- OH-terminated amorphous SiO2 (4.1 OH nm⁻²), reaction CHO2* + H2O → HCOOH + OH* at a full inhibitor layer of HCOOH (bound by HCOOH + OH* → CHO2* + H2O; 4.1 per nm²), 1.45 nm² surface unit cell: r2SCAN+rVV10 (remark: one patch of a glass that a learned potential made; the reference surface relaxed to a lower form; the slab has a lower form) length of the new O-Si bond in the product 1.59 Å